Simulation summary

At the r2SCAN+rVV10 level, one Ne atom on free-standing monolayer 1H-MoSe2 with one Se vacancy in the upper face (remark: bonds of the sheet break open; new bonds form within the sheet) shows a zero-point correction to the energy relative to the free gas (at the transition state for passing through) of 0.036 eV.